Simulation summary

We ran DFT-r2SCAN on rhombohedral Rb3SrIO6 (R-3c) and found that its pressure coefficient of the mean refractive index is 10.36 10⁻³ per GPa, its maximum stress-optic coefficient is 1.48 per TPa, its max. AOFM for longitudinal acoustic waves is 3.98 10⁻¹⁵ s³/kg and its highest value of the Brillouin figure n⁷p²/(ρv) is 86.3 10⁻⁹ m² s/kg.